{"formula": "α-cristobalite SiO2(101) surface with 4.9 single silanol groups/nm²", "case": "reaction O-H* + SiCl4 + pyridine → O-SiCl3* + pyridine·HCl (first ligand exchange), simulation box cross-sectional area: 1.63 nm2", "xc": "RPBE//r2SCAN+rVV10", "remark": "r2SCAN+rVV10 missed its lab check on barriers", "energy barrier relative to the adsorbed reactants [eV]": 0.86, "transition state energy E_TS referenced to the non-interacting reactants [eV]": 0.91, "reverse activation energy relative to the adsorbed products [eV]": 1.37, "largest energy rise from any state to any later state along the reaction coordinate, including product desorption [eV]": 0.91}